Calculated properties

Within DFT (PBE), the (11-20) surface of CdHgTe2 (R3m) (7.1 Å film) is found to have an average nearest-neighbor distance of 2.814 Å, a separation of the film's two opposite outermost atomic planes of 5.081 Å and a min. internuclear distance of 2.797 Å.